Calculated properties

At the MACE-MPA-0 (machine-learned potential) level, Sn2ZnCdSb4 (space group I-4) shows a softest optical mode frequency at q = 0 (negative if unstable) of 33.01 cm^-1. According to PET-OMAD-S (machine-learned potential), SnTi2HfS8 (space group C2/m) has a softest optical mode frequency at q = 0 (negative if unstable) of 57.66 cm^-1.